Within LDA, B2NP (space group P-6m2) (at 6 GPa) is found to have a cell volume per atom of 11 A^3/atom. KNaBi2O6 (space group R3) was studied in GGA-PBEsol, where its calculated energy gap equals 1.1 eV. Within PBE+D3(BJ), HfSSe (space group P3m1, #156) is found to have an ε(0) of 35. In the lab, HfSSe (CdI2 type, P-3m1) shows a static permittivity of 37 (in the basal plane, 298 K, infrared reflectance). Within CHGNet 0.3.0 (machine-learned potential), Ru2Co2NiSi10 (space group R3m, #160) ((0001) in-plane biaxial strain of +1%) is found to have a cell volume per atom of 14 A^3/atom.